DFT results

HSE06 gives ZnGa4SnSi3O15 (P21/m) (carriers: electrons) a least vertical distance from the electrons' band to the next, near its edge, in HSE06, up to 5 eV of 1.43 eV.
r2SCAN predicts that MnFeSb (P4/nmm) has a largest atomic moment of 4.15 μB, a magnetisation of 0.00 T, a size of the spin polarisation at Fermi level of 0.00 % and a lead of parallel spins over the best other order of -57 meV per magnetic atom.
r2SCAN predicts that the (001) surface of Cu9O2 (P-4m2) (slab: large) has an adsorption energy of H by r2SCAN of -0.50 eV, an adsorption energy of O by r2SCAN of 2.01 eV and an adsorption energy of H less that of O by r2SCAN of -2.51 eV.
HSE06 predicts that LaPaO4 (I41/amd) has a calculated least direct gap of 4.66 eV and a density of 8.68 g/cm³.